Computed values

Calculations on the band of the torsion of OH bonded to Hf (mixed with the antisymmetric Zr-Cl stretch of Cl bonded to Zr; one mode per cell) at the reacting site after the step Hf-O-H* + ZrCl4 → Hf-O-ZrCl3* + HCl (earlier: HfCl4 binds at O-H and loses Cl as HCl, then H2O replaces the grafted group's Cl with OH, releasing HCl (three times)) on SiO2(101) (α-cristobalite, 4.9 single silanols/nm²) (1.6 nm² per periodic cell) with PBEsol (remark: not checked against measurements; the product may have lower forms; less sure, as it couples to atoms that were held) yield an absolute IR intensity A per cell (E-field perpendicular to the surface) of 5.8 km/mol.